| formula | system | theory | remark | result |
|---|---|---|---|---|
| amorphous Si3N4 with 4.3 NH2 and 4.3 NH per 100 Å² of surface | reaction N-H* + Hf(NEtMe)4 → N-Hf(NEtMe)3* + HNEtMe (Hf(NEtMe)4 = tetrakis(ethylmethylamido)hafnium) at a full inhibitor layer of acetylacetone (enol) (bound by Hacac + NH2* → C5H7O2* + NH3; 3.4 per nm²), less one molecule per cell,, supercell area of 1.16 nm² | optB88-vdW//r²SCAN+rVV10 | not checked against measurements; its edge-sharing tetrahedra may be unusually reactive; one patch of a glass that a learned potential made; the slab has a lower form | reaction energy from the separated reactants to the adsorbed products 1.16 eV; net reaction energy with reactants and products at infinite separation 0.93 eV |
| reaction cyclo[CH2CH2CH2CHCHCH]* → chd* + H* on Al-terminated RuAl(100) | chd: 1,3-cyclohexadiene | r²SCAN+rVV10//rev-vdW-DF2 | not checked against measurements | reaction energy for separately adsorbed reactants and products 0.33 eV |
| H-transfer step from adsorbed CHCHCHCHCHCC to the Mo(110) surface, CHCHCHCHCHCC* → CCHCHCHCHCC* + H* | - | r²SCAN+rVV10//rev-vdW-DF2 | not checked against measurements | reaction energy for separately adsorbed reactants and products -0.42 eV |
| surface decomposition of TiCl2* to TiCl* + Cl* on the Al termination of Al3Ti(110) | - | rev-vdW-DF2 | this method puts whole depositions too far uphill | reaction energy for separately adsorbed reactants and products 0.64 eV |
| H-transfer step from adsorbed CCHCHCHC to the Co(0001) surface, CCHCHCHC* → CCHCCHC* + H* | - | r²SCAN+rVV10//rev-vdW-DF2 | not checked against measurements; its magnetic state may differ from rev-vdW-DF2's | reaction energy for separately adsorbed reactants and products 0.73 eV |
| the reaction Al(C2H5)(dmap)* → Al(C2H5)* + dmap* on Al/Ni-terminated NiAl(110) | dmap: 1-dimethylamino-2-propoxide | optB88-vdW//rev-vdW-DF2 | this method puts whole depositions too far uphill | reaction energy for separately adsorbed reactants and products 0.86 eV |
| the reaction Ru(cyclo[C(CH(CH3)2)CHCHC(CH2)CHCH])(tmm)* → Ru(tmm)* + cyclo[C(CH(CH3)2)CHCHC(CH2)CHCH]* on Ru(0001) | tmm: trimethylenemethane | rev-vdW-DF2 | this method puts whole depositions too far uphill | reaction energy for separately adsorbed reactants and products -0.28 eV |
| Si0.5Ge0.5(100)-(2×1):H (one H per dimer atom) | etch step (*Ge)2(*SiH)GeH + O(g) → (*Ge)2(*SiH)Ge• + OH(g) (O• taking H), in-plane cell area of 1.22 nm² | rev-vdW-DF2//r²SCAN+rVV10 | not checked against measurements; one random arrangement of the alloy; other bonds change too | reaction energy ΔEr (free reactants → free products) -1.62 eV |
| Nb(110) with 0.8×10¹⁴ Cl/cm² on its terrace | etch step *Nb + *Cl → NbCl(g) (the Nb is an adatom, and takes Cl from the terrace), cell area 1.23 nm² | RPBE//r²SCAN+rVV10 | not checked against measurements; the open-shell product is less sure | reaction energy to the separated products 4.82 eV |
| H-transfer step from adsorbed BHF to the Ir(111) surface, BHF* → BF* + H* | - | rev-vdW-DF2 | not checked against measurements | reaction energy for separately adsorbed reactants and products -1.43 eV |
| the reaction SiClN(C(CH3)(NCH3))(CH3)* → Me-amd* + SiCl* on Sc/Si-terminated ScSi(010) (axes c < a < b) | Me-amd: N,N'-dimethylacetamidinate | optB88-vdW//rev-vdW-DF2 | not checked against measurements; the program warned about an electronic state; a bond is so stretched that an adsorbate may be little more than its pieces | reaction energy for separately adsorbed reactants and products -1.07 eV |
| elementary step SiH3SiHSiH3* + * → SiH3SiH* + SiH3* on Si-terminated Mo3Si(110) | - | optB88-vdW//rev-vdW-DF2 | not checked against measurements; an adsorbate has partly split | reaction energy for separately adsorbed reactants and products -0.65 eV |
| bare Cu(100) surface | etch step HBr(g) → Br (on 4 Cu) + H (on 2 Cu) (HBr breaking its H-Br bond), cell area 1.01 nm² | rev-vdW-DF2//r²SCAN+rVV10 | not checked against measurements | ΔE_rxn (separated reactants → product) -1.69 eV |
| organosilicate glass (SiCOH) with one methyl group to each Si (modelled as Si22C22O33H66) | reaction Si-CH3 + HCl → Si-Cl + CH4 of one molecule with one Si-CH3 bond, at one 1.84 Å bond picked as typical, with the attacked Si bonded to 3 O and 1 C, and the leaving C to 3 H and 1 Si at angles of 111°, 111° and 111° to the bond | PBE0-D3(BJ) on r²SCAN+rVV10 geometries | the same calculation in r2SCAN+rVV10 missed its lab check on reaction energies; the glass is a bond-switching model | reaction energy ΔE (from the isolated molecule and bare glass, byproduct released as gas, negative if favorable) -1.05 eV |
| ScF3(100) at its fivefold site | ligand transfer F* + HCl → Cl* + HF, which hands Cl to a top Sc atom (originally bonded to 5 F), 1.62 nm² cell | HSE06-D3(BJ)//r²SCAN+rVV10 | not checked against measurements | reaction energy ΔE = E(separated products) − E(separated reactants) 0.04 eV; energy of reaction from the isolated reactants to the adsorbed products, without desorption -0.48 eV; desorption energy of the volatile product 0.52 eV |
| monoclinic HfO2(001) (aminated, bridging NH2: 3.8 nm⁻², bridging OH: 3.8 nm⁻²) | reaction SiMe3(NMe2) → SiMe3* + NMe2* (SiMe3(NMe2) = (dimethylamino)trimethylsilane), supercell area of 1.06 nm² | r²SCAN+rVV10 | not checked against measurements; the slab has a lower form | reaction energy from the separated reactants to the adsorbed products 0.06 eV |
| the reaction CH3CH* → CH3C* + H* on Si-terminated MnP-type RhSi(011) (axes b < a < c) | - | r²SCAN+rVV10//rev-vdW-DF2 | not checked against measurements | reaction energy for separately adsorbed reactants and products 0.88 eV |
| As2Se3 in non-crystalline form | reaction As-Se + H2O → As-OH + H-Se of one molecule with one As-Se bond, site selected as typical, As–Se distance 2.5 Å, first shell of 3 Se for the attacked As and 2 As for the leaving Se, As–Se–As = 88° | r²SCAN on r²SCAN+rVV10 geometries | the same calculation in r2SCAN+rVV10 missed its lab check on reaction energies; a learned potential made the glass; the attacked bond doesn't fully break | ΔEr with respect to the isolated gas molecule and the empty glass host (exothermic if < 0) 0.97 eV |
| bare TiO2 anatase (101) | etch step *Ti + *OH + HF(g) → *Ti-F + H2O(g) (HF turning OH into H2O; once the site has reacted with 1 HF), cell area 1.16 nm² | HSE06-D3(BJ)//r²SCAN+rVV10 | not checked against measurements; other bonds change too | lowest reaction energy found among the sites, separated reactants to separated products -0.28 eV |
| the reaction AlH3* + ScBr3* → AlH3Br* + ScBr2* on Al/Sc-terminated Al3Sc(111) | - | optB88-vdW//rev-vdW-DF2 | this method puts whole depositions too far uphill | reaction energy for separately adsorbed reactants and products 1.13 eV |
| dissociation of adsorbed SiHCl into adsorbed SiH and Cl on the Co/Si-terminated CoSi(100) surface | - | RPBE//rev-vdW-DF2 | not checked against measurements | reaction energy for separately adsorbed reactants and products 0.12 eV |
| surface reaction between WCl5* and AlH2* giving WCl4* and AlH2Cl* on tungsten (110) | - | r²SCAN+rVV10//rev-vdW-DF2 | this method puts whole depositions too far uphill | reaction energy for separately adsorbed reactants and products -1.00 eV |
| surface decomposition of SiBr2* to SiBr* + Br* on the Si termination of NbSi2(10-12) | - | optB88-vdW//rev-vdW-DF2 | not checked against measurements | reaction energy for separately adsorbed reactants and products -0.92 eV |
| Si(100)-(2×1), with one H on each dimer atom | etch step (*Ge)(*Si)(*SiH)SiH + H(g) → (*Si)(*SiH)SiH2 + *Ge• (H• breaking the Si-Ge back bond, from the Si side; Ge in place of one of the site's Si neighbours), 1.18 nm² cell | HSE06-D3(BJ)//r²SCAN+rVV10 | not checked against measurements | ΔE_rxn (separated reactants → product) -1.04 eV |